Simulation summary

Q: What does PBE give for CSi7 (P3m1)?
A: The calculated band gap E_g is 0.00 eV.